Calculated properties

r2SCAN run on beta-silicon nitride, interstitial Ta (Ta_i), N↑ − N↓ equivalent to 1 μB at q = 0 and 0 μB at q = -1, higher-lying local minimum at q = -1 (remark: one charge is never the lowest (negative U); such values missed their lab check) finished: emission width at 0 K (hole capture at charge -1) = 0.50 eV